According to ωB97M-V/SMD//B3LYP-D4 with no outer waters, the [Zr(C₂H₃O₂)(OH)₂(H₂O)₅]⁺ cation in water (dodecahedral, singlet, ligand bound by 1 carboxyl O; ligand, in any protonation state: acetate) has an IAO-derived charge on the zirconium atom of 1.74 e, a net IAO charge of the acetate ligand of -0.57 e, an IAO charge per coordinated H2O (avg.) of 0.15 e, a mean IAO fragment charge per hydroxido ligand of -0.47 e and an IAO charge on the most positive H of 0.438 e.